Within r2SCAN+D4, C26H26O2N10S14 (P-1) is found to have a formation enthalpy of 0.0 eV per atom. intermetallic LaMn2Au4 (I4/mmm) was studied in r²SCAN, where its G-modulus equals 34 GPa and its elastic modulus equals 93 GPa.